We ran transition-state theory on r²SCAN+rVV10 with PBEsol's prefactor on a single Co adatom at an A step (with a square microfacet) of Pd(111) (remark: this method missed its lab check on barriers; the adatom is metastable, as it's lower once it enters or rearranges the surface; the slab's magnetism may be an artefact; the prefactor is assumed, and may be tenfold off) and found that its exchange rate per path for step descent at 25 °C is 6e+09 s⁻¹, its exchange rate per path for step descent at 100 °C is 2.1e+10 s⁻¹ and its exchange rate per path for step descent at 250 °C is 8.7e+10 s⁻¹.

When the reaction CH3OH* → CH3* + OH* on Rh(111) precovered with 1.3 hfac per nm² (1.57 nm² cell, hfac: hexafluoroacetylacetonate) is calculated with harmonic transition-state theory on RPBE//rev-vdW-DF2 (remark: the barrier may be too high, as the path starts above the reactants' lowest state), the log10 of the forward rate coefficient in s⁻¹ at 200 °C is -8.7, the log10 of the forward rate coefficient in s⁻¹ at 300 °C is -4.8, the log10 of the forward rate coefficient in s⁻¹ at 400 °C is -2.0, the log10 of the reverse reaction rate per site in s⁻¹ at unit coverages and 300 °C is -2.9 and the log₁₀ of the reaction probability per gas-surface collision at 300 °C, without blocking by the layer is -19.3.

When an O atom (bonded to 2 In and 1 Ga; 3.60 Å from the defect) at an O vacancy (charge 0; the missing O was bonded to 3 In and 1 Ga; nearest metals In at 1.7 Å, Ga at 1.8 Å, In at 2.2 Å, In at 2.6 Å and Ga at 3.0 Å) in amorphous In-Ga oxide (In:Ga = 1:1) is calculated with LAK on r²SCAN geometries (remark: such values missed their lab check; a learned potential made the glass), the ¹⁷O quadrupolar coupling constant C_Q is 4.20 MHz.

We ran DFT-HSE06 on F on O's site next to a vacancy of Mg in MgO (Fm-3m) (charge +1, spin 1, about Cs symmetry, nucleus: O with 5 Mg at 2.12 to 2.23 Å, with the most spin) (remark: HSE06, which gave the structure, may spread the hole too far) and found that its ¹⁷O isotropic hyperfine coupling constant is -22.9 MHz, its ¹⁷O dipolar hyperfine coupling T (A∥ = a_iso + 2T) is -56.6 MHz, its ¹⁷O NQCC is -14.3 MHz, its EFG asymmetry parameter η is 0.02, its N↑ − N↓ in the atom's Voronoi cell is 0.767 electrons and its net s-electron spin within the atom's projector augmented-wave sphere is 0.012 electrons.

When the reaction Co(acac)2* + O* → Co(acac)* + CH3C(O)2CHC(CH3)O* on Co(0001) (acac: acetylacetonate) is calculated with harmonic transition-state theory on rev-vdW-DF2 (remark: this method missed its lab check on barriers; only an estimate, as no saddle converged), the common logarithm of the rate constant of the forward reaction in s⁻¹ per site, at 200 °C and unit coverages is -13.3, the common logarithm of the rate constant of the forward reaction in s⁻¹ per site, at 300 °C and unit coverages is -8.8, the common logarithm of the rate constant of the forward reaction in s⁻¹ per site, at 400 °C and unit coverages is -5.6 and the log10 of the reverse reaction rate per site in s⁻¹ at unit coverages and 300 °C is -0.9.

When the reaction Ga(tfac)2* + F* → Ga vacancy + GaF(tfac)2(g) (tfac = trifluoroacetylacetonate) at a top Ga atom (originally bonded to 5 F) on GaF3(01-12) at its fivefold site (2.01 nm² cell) is calculated with HSE06-D3(BJ)//r²SCAN+rVV10 (remark: not checked against measurements; a state may be metastable), the desorption energy of the etching product is 3.56 eV.

We ran DFT-HSE06 on a Ga vacancy with added 2 H near the interface of SiO2 on the polar faces of GaN (3.3 Å deep in GaN, interface 1, Ga-face (0001) GaN/SiO₂) (remark: one site in one model; not checked against measurements) and found that its binding energy (positive if bound) relative to 2 separate atoms of interstitial H 4.8 Å into the GaN (Fermi level at mid-gap of GaN) is 7.03 eV and its binding energy (positive if bound) relative to 2 separate atoms of interstitial H 4.8 Å into the GaN (Fermi level at the CBM of GaN) is 6.16 eV.

We ran HSE06 ΔSCF on an O atom (bonded to 1 Si at 1.66 Å, 1 Ga at 1.89 Å and 1 Zn at 1.99 Å; bonded to the added Si; 4.6 Å into the amorphous InGaZnO4 from the interface) at Si on Ga's site with added H (charge +2; 2.6 Å into the amorphous InGaZnO4 from the interface) in a stack of amorphous HfO2 on amorphous InGaZnO4 (remark: atoms' shifts narrowly missed their lab check; one small model of the interface; includes a wider rearrangement of the stack) and found that its O 1s BE shift vs. the same atom without the defect is 1.84 eV.